First-principles data

Formula, Symmetry, Functional, Result
HfZr2Pd, P4/mmm, DFT (r2SCAN), interband ε2 (0.5 eV) 71; interband ε2 (0.75 eV) 53; interband ε2 (1 eV) 39; interband ε2 (1.25 eV) 31; interband ε2 (1.5 eV) 42; interband ε2 (2 eV) 25
Sr3SnBr4F4, No. 99, hybrid DFT (HSE06), calculated least direct gap 4.29 eV; calculated band gap with spin-orbit coupling 3.74 eV; calculated least direct gap with spin-orbit coupling 4.21 eV
Zr4Ni3Cu, No. 25, DFT (r2SCAN), volume 16.8 Å³ per atom
Hf2ZrAlN, Cmcm, DFT (r2SCAN), mean interband ε2 from 800 to 2500 nm 20
BaIn2Sb2, R-3m, r2SCAN+rVV10, "band centre from the Fermi level (filled shells, Sb 5s) -9.80 eV; electrons per atom (filled shells, Sb 5p) 4.0; band centre from the Fermi level (filled shells, Sb 5p) -2.88 eV"
Cs2AgHoCl6, Fm-3m, r2SCAN+rVV10, nearest neighbours (Ho–Cl) 2.60 Å; nearest neighbours (Ag–Cl) 2.70 Å; nearest neighbours (Cs–Cl) 3.75 Å
YAgCl4, No. 10, r2SCAN+rVV10, energy of formation -1.98 eV per atom
PdAu2F8, No. 14, DFT (r2SCAN), elastic constant (C44) 23.3 GPa; elastic constant (C55) 8.0 GPa; elastic constant (C66) 16.3 GPa; elastic constant (C15) -3.8 GPa; elastic constant (C25) -10.9 GPa; elastic constant (C35) -5.7 GPa